Al3As2Sb (P31m) by r2SCAN → formation energy -0.48 eV/atom
BiSbSe2Te (P21/m), under 2 GPa pressure by r2SCAN+D3(BJ) → lowest q = 0 optical phonon frequency ν_opt (minus sign if imaginary) 40.59 cm^-1
HfTaS3Se (P3m1) by r2SCAN+rVV10 → average volume per atom 21.5 Å^3/atom
Na2CuAs (Cmcm), uniaxial strain ε = +2% along [001] by HSE06 → calculated smallest valence-to-conduction band gap at the same k-point 1.317 eV, strain energy 1.144 meV per atom, applied uniaxial stress (σ > 0 for tension) 0.844 GPa
Ta4CuNiAl4 (Amm2) by LDA → near-Fermi-level density of states (DOS, window half-width ≈ 0.2 eV) 0.580 states/eV per atom
Rb2SCl6 (Fm-3m), +1% uniaxial strain along [111], other dimensions held by PBEsol (remark: without LO-TO splitting) → highest Γ-point phonon frequency 351 cm^-1
NbCo4Al (F-43m), uniaxial strain ε = -0.75% along [001] by HSE06 → near-Fermi-level density of states (DOS, window half-width ≈ 0.2 eV) 0.551 states/eV per atom, strain energy 0.437 meV per atom, applied uniaxial stress (σ > 0 for tension) -1.651 GPa
NbMoSi4 (C2/m) by MS1 → formation energy -0.32 eV/atom